{"compound": "hexagonal V3TaTe8", "space_group": "#187", "method": "LDA", "density of states within about 0.4 eV of the Fermi level [states/eV per atom]": 0.671, "spin polarisation near the Fermi level [%]": -12.30, "largest spin moment on one atom [μB]": 1.088}